Computed values

Compound, Symmetry, Functional, Remark, Formation energy [eV/atom]
YRhCuSi2, I-4m2, r²SCAN, -, -0.86
tetragonal CdZnMg2O4, No. 82, PBEsol+D3(BJ), doubtful: it includes the strain energy of another functional's geometry, -1.94
TaWTi, Amm2, r²SCAN+SOC, -, -0.01
monoclinic CsSbO2, No. 15, WC, doubtful: it includes the strain energy of another functional's geometry, -1.54